* BiPd2O4 (P-1), gap: HSE06, wavelength: 193, period: 100, width: 30, height: 150: r2SCAN, with independent particles film's refractive index n at 193 nm 1.71, film's extinction coefficient k at 193 nm 1.88
* Bi$_2$K$_4$O$_5$ (P$\bar{1}$): hybrid DFT (HSE06) computed band gap 3.69 eV
* GaInZnTe$_4$ (I$\bar{4}$): DFT (r2SCAN) lattice thermal conductivity in its best direction at 300 K by the Boltzmann equation in r2SCAN 4.62 W/(m K)
* Mg$_2$TeS (I$\bar{4}$2d), temperature: 300, mass of: S, mass: 127.6: Boltzmann equation in r2SCAN+rVV10, with S's mass set to 127.6 mean lattice thermal conductivity at 300 K by the Boltzmann equation in r2SCAN, with one element's mass changed 12.62 W/(m K), lattice thermal conductivity in its best direction at 300 K by the Boltzmann equation in r2SCAN, with one element's mass changed 12.95 W/(m K), lattice thermal conductivity in its worst direction at 300 K by the Boltzmann equation in r2SCAN, with one element's mass changed 11.96 W/(m K), ratio of the best direction's lattice thermal conductivity to the worst's at 300 K by the Boltzmann equation in r2SCAN, with one element's mass changed 1.08, mean lattice thermal conductivity with one isotope of each element at 300 K by the Boltzmann equation in r2SCAN, with one element's mass changed 13.16 W/(m K), mean width of the phonons, as a share of their frequency, at 300 K by the Boltzmann equation in r2SCAN, with one element's mass changed 0.80 %
* Mn$_3$NbHf$_2$ (Amm2): DFT (r2SCAN) ratio of the second-greatest to the greatest of the three principal plasma energies 0.86, share of sunlight that a flat surface absorbs 39 %, transmittance of daylight through a film 10 nm thick 19 %, plasmonic quality −ε1/ε2 at 633 nm 0.09, reflectance at 633 nm 60 %, contrast of the reflectance between polarisations at 633 nm 3 points
* hexagonal perovskite Ir$_2$NiBa$_3$O$_9$: DFT (r2SCAN) bulk modulus 114 GPa
* SnNiCuNaO$_4$ (P2/m): DFT (r2SCAN) shear modulus 57 GPa, Young's modulus 149 GPa
* (10$\bar{1}$2)-oriented Fe$_3$Zr surface (P6$_3$/mmc): DFT (r2SCAN) surface energy 2.44 J/m2